Computed values

We ran HSE on CdO in R3m and found that its calculated lowest direct bandgap is 1.052 eV. In experiments on CdO (rock salt, Fm-3m), the smallest direct gap is 2.3 eV.
We ran HSE on Pt2VW in No. 65 and found that its lowest q = 0 optical phonon frequency ν<sub>opt</sub> (minus sign if imaginary) is 70.48 cm⁻¹.
We ran r2SCAN-L on Cd3ZnSe3Te in P3m1 and found that its volume per atom is 29.1 Å³ per atom.
When Al<sub>2</sub>Se<sub>5</sub> in I4/m is calculated with r²SCAN, the total (electronic + ionic) dielectric constant is 23.0.
We ran r²SCAN on Nb<sub>4</sub>TaW in P2/m and found that its volume per atom is 17.6 Å³ per atom.
We ran GGA-PBEsol on Ca<sub>2</sub>MgCo<sub>2</sub> in Immm and found that its incompressibility is 56 GPa.
We ran GGA-PBEsol on LaPdNiP<sub>2</sub> in I-4m2 and found that its electrical resistivity at 300 K is 27.1 μΩ·cm.
We ran PBEsol+D3(BJ) on AlSiCN in P3m1 (under biaxial strain of -1.5% in the (11-20) plane) and found that its energy relative to the unstrained structure is 6.830 meV atom⁻¹ and its mean in-plane normal stress in the tension-positive convention is -7.135 GPa.
When NiIn2 in Fm-3m is calculated with TM, the average DOS within approximately ±0.2 eV of the Fermi level is 0.439 states/eV per atom and the mean Fermi velocity ⟨v<sub>F</sub>⟩ is 9.783 10⁵ m/s.
When SnGeSi<sub>4</sub> in P3m1 is calculated with r²SCAN, the lowest q = 0 optical phonon frequency ν<sub>opt</sub> (minus sign if imaginary) is 42.42 cm⁻¹.
We ran HSE12 on 1T-NbTe<sub>2</sub> (+2.25% [11-20] uniaxial strain, lateral dimensions fixed) and found that its average DOS within approximately ±0.2 eV of the Fermi level is 0.507 states/eV per atom and its mean Fermi velocity ⟨v<sub>F</sub>⟩ is 5.662 10⁵ m/s.
We ran GGA-PBEsol on MgAg2SiTe4 in I-4 (remark: doubtful) and found that its total (electronic + ionic) dielectric constant is 11.6.